Computed values

1. an O vacancy with added 2 H near the interface of SiO2 on Si(001) (model 2), 5.2 Å into the amorphous SiO2 from interface 1: HSE06 (remark: one site in one model; not checked against measurements) binding energy (positive if bound) relative to 2 separate atoms of interstitial H 5.3 Å into the amorphous SiO2 (Fermi level at the VBM of Si) 3.16 eV, binding energy (positive if bound) relative to 2 separate atoms of interstitial H 5.3 Å into the amorphous SiO2 (Fermi level at mid-gap of Si) 4.29 eV, binding energy (positive if bound) relative to 2 separate atoms of interstitial H 5.3 Å into the amorphous SiO2 (Fermi level at the CBM of Si) 4.55 eV